{"formula": "an interstitial O2 molecule in amorphous InGaZnO4 of low density (5.24 g/cm³)", "case": "at a site beside a void where it rests at charge 0 as a triplet O2 molecule, with O bonded to no metal, and O bonded to no metal, Fermi level at the conduction band minimum, against O2 gas", "xc": "HSE06 (relaxed in HSE06)", "remark": "a learned potential made the glass; not checked against measurements, and a related check on crystals missed; without dispersion; one site in one model", "formation energy of the defect in the 0 charge state [eV]": 0.31, "formation energy of the defect in the -1 charge state [eV]": 0.25, "formation energy of the defect in the -2 charge state [eV]": 0.04}
{"formula": "an O vacancy near the interface of amorphous HfO2 on amorphous InGaZn4O7", "case": "2.9 Å into the amorphous InGaZn4O7 from interface 2, at a site bonded to 1 Ga + 3 Zn, Fermi level at the VBM of amorphous InGaZn4O7, against O2 molecules", "xc": "HISS", "remark": "one site in one model; not checked against measurements", "formation energy, charge state +1 [eV]": 0.76, "formation energy, charge state 0 [eV]": 4.15}
{"formula": "RhCl2 adsorbed on Rh(111) with an Si precoverage of 15.9 nm⁻²", "case": "1.01 nm² surface supercell", "xc": "rev-vdW-DF2", "remark": "this method missed its lab check on clean surfaces; a bond is so stretched that an adsorbate may be little more than its pieces", "formation energy with Rh(s), HCl(g) and H2(g) as reference states [eV]": -1.91, "weakening of adsorption relative to the clean surface (positive if weaker) [eV]": -0.64}
{"formula": "near-interfacial oxygen vacancy in the Si4O5N2/Si(001) system", "case": "d = 1.3 Å into a-Si4O5N2 from interface 2, 2 Si nearest neighbors, E_F − E_V(Si) = 0, O2-molecule chemical potential", "xc": "DFT (r2SCAN)", "remark": "one site in one model; not checked against measurements", "formation energy, charge state +2 [eV]": 7.25, "formation energy, charge state +1 [eV]": 6.88, "formation energy, charge state 0 [eV]": 5.09}
{"formula": "cyclo[CH2CH2CH2CH2CH] adsorbed on Cu(111)", "xc": "r²SCAN+rVV10//rev-vdW-DF2", "remark": "the same calculation in rev-vdW-DF2 missed its lab check", "formation energy with CH4(g) and H2(g) as reference states [eV]": 4.50}
{"formula": "Ru(chd) adsorbed on Ru/Si-terminated CsCl-type RuSi(110)", "case": "chd: 1,3-cyclohexadiene", "xc": "optB88-vdW//rev-vdW-DF2", "remark": "the same calculation in rev-vdW-DF2 missed its lab check", "formation energy with Ru(s), CH4(g) and H2(g) as reference states [eV]": 5.77}
{"formula": "SiCl3* on Mo(321)", "xc": "RPBE//rev-vdW-DF2", "remark": "the same calculation in rev-vdW-DF2 missed its lab check; some starts fell apart, so it may be short-lived", "formation energy w.r.t. HCl(g) + SiH4(g) + H2(g) [eV]": -2.35}
{"formula": "Ni(cyclo[CCHCHCHCH])(CH2CHCH2) adsorbed on Al/Ni-terminated NiAl(110) precovered with 0.6 Ni(Cp) per nm²", "case": "1.64 nm² cell", "xc": "r²SCAN+rVV10//rev-vdW-DF2", "remark": "the same calculation in rev-vdW-DF2 missed its lab check on clean surfaces", "formation energy with Ni(s), CH4(g) and H2(g) as reference states [eV]": 9.62}